Q: What does r²SCAN+rVV10 give for the reaction WF6 → WF5* + F* at a full inhibitor layer of acetylacetone (enol) (bound by Hacac → C5H7O2* + ½ H2; 3.4 per nm²) on clean (100)-oriented TiN surface (supercell area of 1.78 nm²)?
A: The Bader charge on the reacting Ti atom in the transition state is 2.04 e, the Bader charge on the reacting W atom in the transition state is 2.83 e and the Bader charge on the reacting F atom in the transition state is -0.76 e.